1. Y10Sn3Te3 [#189]: r2SCAN meta-GGA G-modulus 39 GPa, modulus of elasticity 97 GPa
2. Sc2CoZn [#225]: r2SCAN meta-GGA G-modulus 50 GPa, modulus of elasticity 126 GPa
3. Nb2CP MAX phase: DFT (PBEsol) G-modulus 152 GPa, modulus of elasticity 378 GPa
4. LaPtGa [#62]: r2SCAN meta-GGA G-modulus 26 GPa, modulus of elasticity 72 GPa
5. NbTe5 [#63]: r²SCAN+D4 G-modulus 9 GPa, modulus of elasticity 23 GPa
6. ScTi3N [#31]: r2SCAN meta-GGA G-modulus 59 GPa, modulus of elasticity 151 GPa
7. orthorhombic chromium vanadate [#63]: r2SCAN meta-GGA G-modulus 64 GPa, modulus of elasticity 160 GPa
8. Cr3Si-type Mo3Sn: r2SCAN meta-GGA G-modulus 111 GPa, modulus of elasticity 286 GPa
9. Sm2MgSe4 [#227]: r²SCAN+rVV10 G-modulus 19 GPa, modulus of elasticity 52 GPa
10. Co2ZnGe [#225]: r²SCAN+rVV10 G-modulus 88 GPa, modulus of elasticity 230 GPa
11. Mn2Co3Ga [#65]: r2SCAN meta-GGA G-modulus 99 GPa, modulus of elasticity 248 GPa
12. Ba8Mn8O21 [#6]: r2SCAN meta-GGA G-modulus 66 GPa, modulus of elasticity 163 GPa
13. CsHf2(AsO4)3 [R-3c]: r2SCAN meta-GGA G-modulus 45 GPa, modulus of elasticity 115 GPa
14. ThAl3 [#221]: r2SCAN meta-GGA G-modulus 52 GPa, modulus of elasticity 129 GPa
15. HfTi2Al5 [I4/mmm]: r2SCAN meta-GGA G-modulus 86 GPa, modulus of elasticity 207 GPa
16. gadolinium chromite (GdCrO3) [#62]: r²SCAN+U G-modulus 102 GPa, modulus of elasticity 262 GPa
17. La2BiTe [#141]: r²SCAN+rVV10 G-modulus 30 GPa, modulus of elasticity 77 GPa
18. NdPt3Al2 [#191]: r2SCAN meta-GGA G-modulus 87 GPa, modulus of elasticity 221 GPa
19. Sr2TcO4 [#139]: r²SCAN+rVV10 G-modulus 79 GPa, modulus of elasticity 201 GPa
20. Rb2Al2Sb3 [#12]: r²SCAN+rVV10 G-modulus 13 GPa, modulus of elasticity 34 GPa
21. chalcopyrite copper gallium telluride: DFT (PBEsol) G-modulus 27 GPa, modulus of elasticity 69 GPa; vs expt.: Young's modulus = 60.4 GPa (chalcopyrite, ultrasound)
22. K2EuWO4(PO4) [#73]: r2SCAN meta-GGA G-modulus 22 GPa, modulus of elasticity 59 GPa
23. V3Cr3Ge2 [R32]: r2SCAN meta-GGA G-modulus 125 GPa, modulus of elasticity 276 GPa
24. BaPdGe3 [#107]: r2SCAN meta-GGA G-modulus 38 GPa, modulus of elasticity 98 GPa